Within r2SCAN meta-GGA, Ta2AlC MAX phase [P63/mmc] is found to have a resistivity ρ at 300 K of 13 μΩ-cm. In experiments on Ta2AlC (P63/mmc), the resistivity is 25.6 μΩ cm (ceramic).

Within DFT (PBEsol), MnSn [P6/mmm] is found to have a resistivity ρ at 300 K of 77 μΩ-cm.

HoPt [Pnma] was studied in r2SCAN meta-GGA, where its resistivity ρ at 300 K equals 20 μΩ-cm.

Within r2SCAN meta-GGA, SrHg2In2 [I4/mmm] is found to have a resistivity ρ at 300 K of 20 μΩ-cm.

Within r2SCAN meta-GGA, Pr2MoC2 [P42/mnm] is found to have a resistivity ρ at 300 K of 110 μΩ-cm.

Within PBEsol + SOC, Ta4C3 [R3m] is found to have a resistivity ρ at 300 K of 61 μΩ-cm. Experiment gives TaC0.75 (alloy, γ, Fm-3m) a resistivity of 110.8 μΩ cm.

Within PBEsol + SOC, Ca2Pt4P3 [I-4m2] (remark: Its bands change steeply within kT of the Fermi level, as in a semimetal, so the values depend strongly on where the functional puts the bands' edges) is found to have a resistivity ρ at 300 K of 400 μΩ-cm.

SrLaAgSi3 [Fmmm] was studied in r2SCAN meta-GGA, where its resistivity ρ at 300 K equals 78 μΩ-cm.

Pt3Te2 [R32] was studied in r2SCAN meta-GGA, where its resistivity ρ at 300 K equals 21 μΩ-cm.

Within r2SCAN meta-GGA, SmPd2Ga2 [I4/mmm] is found to have a resistivity ρ at 300 K of 24 μΩ-cm.

TiNb5Ir2 [P-4m2] was studied in r2SCAN meta-GGA, where its resistivity ρ at 300 K equals 23 μΩ-cm.

Within PBEsol + SOC, Ni2AuGe4 [R-3m] is found to have a resistivity ρ at 300 K of 14 μΩ-cm.

NbNi6Al [P4/mmm] was studied in r2SCAN meta-GGA, where its resistivity ρ at 300 K equals 17 μΩ-cm.

Within PBEsol + SOC, Ti3SnC2 MAX phase is found to have a resistivity ρ at 300 K of 14 μΩ-cm.

Within r2SCAN meta-GGA, ZrTi2Ga4 [I4/mmm] is found to have a resistivity ρ at 300 K of 35 μΩ-cm.

Ti3O2 [R-3c] was studied in r2SCAN meta-GGA, where its resistivity ρ at 300 K equals 71 μΩ-cm.